Calculated properties

r2SCAN gives Sb_{Se} (next to 2 Sn and 1 Zr) in ZrSnSe4 in P2/m (1 in 16) (remark: doubtful: it includes the strain energy of another functional's geometry) a substitution energy of 1.65 eV.
PET-OMat-S+D3(BJ) (machine-learned potential) gives Hg_{Al} in strontium lanthanum aluminate in I4mm (1 in 5) a substitution energy of 9.95 eV.
PBEsol gives Li_{Cu} in RhCuAl4 in I422 (1 in 4) a substitution energy of 0.60 eV.
MACE-MPA-0+D3(BJ) (machine-learned potential) gives In substituting for Zn in ZnN2O6 in Pa-3 (1 in 4) a substitution energy of -0.22 eV.